DFT results

Formula & Symmetry & Theory & Energy of formation [eV/atom] \\
\hline
RhPt2Zn3 & P4/mmm & PBEsol & -0.51 \\